With r2SCAN+rVV10, we obtain for HfZr2S3Se3 (R3) a mean electron effective mass of 0.60 electron masses.